Computed values

compound, case, method, remark, energy relative to the polar o-phase (Pca2_1) [meV per formula unit]
monoclinic (P21/c) HfO2 with Gd on 12.5% of cation sites and F on 6.25% of anion sites, "stress-free, Hf28Gd4O60F4 SQS supercell, one configuration", GGA-PBEsol, not checked against measurements, -47.0
"tetragonal P42/nmc phase of Hf0.5Zr0.5O2 with Sr on 3.12% of the cation sublattice, 1.56% of O sites vacant for charge compensation and a further 1.56% vacant without compensation", "stress-free, Zr16Hf15SrO62 SQS supercell, one configuration", GGA-PBEsol, "the same calculation in r2SCAN+rVV10 missed its lab check; the tetragonal cell is distorted, and is tetragonal only on average", 19.0
"tetragonal (P42/nmc) ZrO2 with Al on 6.25% of the cation sites, Si on 3.12% of the cation sites and compensating vacancies on 1.56% of the O sites", "stress-free, one quasi-random Zr29Al2SiO63 cell", r2SCAN+rVV10, this method missed its lab check; the polar phase is strongly distorted, -35.5
tetragonal (P42/nmc) Hf0.5Zr0.5O2 with Si on 3.12% of the cation sites and Ce on 3.12% of the cation sites, "stress-free, one quasi-random Hf15Zr15SiCeO64 cell", HSE06 on r2SCAN+rVV10 geometries, "the same calculation in r2SCAN+rVV10 missed its lab check; the tetragonal cell is distorted, and is tetragonal only on average", -7.2
antipolar Pbca Hf0.5Zr0.5O2 co-doped with 3.12% Sc on the cation sublattice and 1.56% F on the anion sublattice, "stress-free, Zr16Hf15ScO63F SQS supercell, one configuration", HSE06 on r2SCAN+rVV10 geometries, not checked against measurements, -9.2
HfO2 in the tetragonal P42/nmc phase with 3.12% yttrium and 3.12% phosphorus substitution on the cation sublattice, "stress-free, Hf30YPO64 SQS supercell, one configuration", GGA-PBEsol, the same calculation in r2SCAN+rVV10 missed its lab check, -10.8
"monoclinic HfO2, space group P21/c, with Sr on 3.12% and Mo on 3.12% of cation sites", "stress-free, Hf30SrMoO64 SQS supercell, one configuration", r2SCAN+rVV10, not checked against measurements, -34.0
monoclinic (P21/c) Hf0.5Zr0.5O2 with La on 12.5% of the cation sites and Mo on 6.25% of the cation sites, "stress-free, one quasi-random Hf13Zr13La4Mo2O64 cell", LDA, not checked against measurements; the monoclinic phase is strongly distorted, -10.6
"monoclinic ZrO2, space group P21/c, with Sc on 9.38% and V on 9.38% of cation sites", "stress-free, Zr26Sc3V3O64 SQS supercell, one configuration", r2SCAN+rVV10, not checked against measurements, -23.9
"HfO2 + 18.8 at.% Ho (cation basis), orthorhombic Pbca, antipolar, with 4.69% of O sites empty to balance the dopant charge", "stress-free, Hf26Ho6O61 SQS supercell, one configuration", r2SCAN+rVV10, not checked against measurements; the polar phase is strongly distorted; a more distorted form of the stress-free antipolar phase is lower, 1.3
tetragonal (P42/nmc) Hf0.75Zr0.25O2 with Al on 6.25% of the cation sites and compensating vacancies on 1.56% of the O sites, "stress-free, one quasi-random Hf23Zr7Al2O63 cell", GGA-PBEsol, "the same calculation in r2SCAN+rVV10 missed its lab check; the tetragonal cell is distorted, and is tetragonal only on average", 23.8
"P21/c ZrO2 with Al on 12.5% of the cation sublattice, compensating vacancies on 3.12% of the O sublattice and the dopants on neighbouring sites in a cluster", fully relaxed Zr28Al4O62 supercell, LDA, not checked against measurements, -25.3